First-principles data

We ran r²SCAN on melt-quenched amorphous SiO2–SrO–Al2O3–TiO2 (60.4 mol% SiO2, 29.2 mol% SrO, 4.2 mol% Al2O3, 6.2 mol% TiO2) (remark: a learned potential made the glass) and found that its E_form is -3.081 eV/atom.
When amorphous Si73Al22Ti5 oxynitride with 24% N is calculated with r²SCAN (remark: a learned potential made the glass), the E_form is -2.450 eV/atom.
When melt-quenched amorphous SiO2–La2O3–TiO2 (63.4 mol% SiO2, 24.2 mol% La2O3, 12.4 mol% TiO2) is calculated with r²SCAN (remark: a learned potential made the glass), the E_form is -3.287 eV/atom.
When melt-quenched amorphous SiO2–Y2O3 (77.3 mol% SiO2, 22.7 mol% Y2O3) is calculated with r²SCAN (remark: a learned potential made the glass), the E_form is -3.222 eV/atom.
When melt-quenched amorphous Si0.86Al0.07Y0.07O1.55N0.25 is calculated with r²SCAN (remark: a learned potential made the glass), the E_form is -2.659 eV/atom.
We ran r²SCAN on melt-quenched amorphous SiO2–Y2O3–SrO (83.6 mol% SiO2, 5.8 mol% Y2O3, 10.6 mol% SrO) (remark: a learned potential made the glass) and found that its E_form is -3.055 eV/atom.
We ran r²SCAN+D3 on melt-quenched amorphous Ge30As16S54 (at.%) (remark: a learned potential made the glass) and found that its E_form is -0.189 eV/atom.
We ran r²SCAN+D3 on melt-quenched amorphous Ga10Ge5Se85 (at.%) (remark: a learned potential made the glass) and found that its E_form is -0.111 eV/atom.
We ran r²SCAN on melt-quenched amorphous Si0.51La0.41Al0.08O1.53N0.15 (remark: a learned potential made the glass) and found that its E_form is -3.106 eV/atom.
When melt-quenched amorphous SiO2–Ta2O5–Sc2O3 (66.7 mol% SiO2, 26 mol% Ta2O5, 7.3 mol% Sc2O3) is calculated with r²SCAN (remark: a learned potential made the glass), the E_form is -3.005 eV/atom.
We ran r²SCAN on amorphous Si70Sc30 oxynitride with 6% N (remark: a learned potential made the glass) and found that its E_form is -2.994 eV/atom.
We ran r²SCAN on melt-quenched amorphous SiO2–La2O3–TiO2–Al2O3 (57.1 mol% SiO2, 24 mol% La2O3, 13 mol% TiO2, 5.8 mol% Al2O3) (remark: a learned potential made the glass) and found that its E_form is -3.292 eV/atom.
We ran r²SCAN on melt-quenched amorphous SiO2–Y2O3 (89.5 mol% SiO2, 10.5 mol% Y2O3) (remark: a learned potential made the glass) and found that its E_form is -3.063 eV/atom.
When melt-quenched amorphous SiO2–La2O3–Y2O3 (86.4 mol% SiO2, 10.2 mol% La2O3, 3.4 mol% Y2O3) is calculated with r²SCAN (remark: a learned potential made the glass), the E_form is -3.114 eV/atom.
When melt-quenched amorphous Si0.64Y0.3Ti0.06O0.92N0.62 is calculated with r²SCAN (remark: a learned potential made the glass), the E_form is -2.392 eV/atom.
We ran r²SCAN on melt-quenched amorphous Si0.72Al0.28O1.52N0.23 (remark: a learned potential made the glass) and found that its E_form is -2.657 eV/atom.
When melt-quenched amorphous Ga13Ge37Se41.5S8.5 (at.%) is calculated with r²SCAN+D3 (remark: a learned potential made the glass), the E_form is -0.252 eV/atom.
When melt-quenched amorphous Si0.94Y0.06O1.09N0.59 is calculated with r²SCAN (remark: a learned potential made the glass), the E_form is -2.199 eV/atom.
We ran r²SCAN on melt-quenched amorphous Al2O3–SiO2–Ta2O5 (31.7 mol% Al2O3, 62.1 mol% SiO2, 6.2 mol% Ta2O5) (remark: a learned potential made the glass) and found that its E_form is -2.983 eV/atom.
When melt-quenched amorphous Si0.55Y0.45O1.47N0.2 is calculated with r²SCAN (remark: a learned potential made the glass), the E_form is -3.074 eV/atom.
We ran r²SCAN on melt-quenched amorphous SiO2–MgO–Y2O3–Sc2O3 (59 mol% SiO2, 25.4 mol% MgO, 9.2 mol% Y2O3, 6.4 mol% Sc2O3) (remark: a learned potential made the glass) and found that its E_form is -3.147 eV/atom.
When amorphous Si80Sc20 oxynitride with 30% N is calculated with r²SCAN (remark: a learned potential made the glass), the E_form is -2.423 eV/atom.
When melt-quenched amorphous Si0.85Sc0.15O1.24N0.46 is calculated with r²SCAN (remark: a learned potential made the glass), the E_form is -2.431 eV/atom.
We ran r²SCAN on melt-quenched amorphous Si0.71La0.29O1.17N0.46 (remark: a learned potential made the glass) and found that its E_form is -2.592 eV/atom.